DFT results

Within DD-RSH-CAM, the C_Ga defect in zinc-blende GaP (space group F-43m) is found to have a distance from the C atom to its nearest neighbour, P (charge -2) of 1.81 Å and a displacement of the C atom from the lattice site (charge -2) of 0.88 Å.
The C_Al defect in cubic AlP was studied in DFT-r2SCAN, where its distance from the C atom to its nearest neighbour, P (charge +1) equals 2.01 Å and its displacement of the C atom from the lattice site (charge +1) equals 0.01 Å.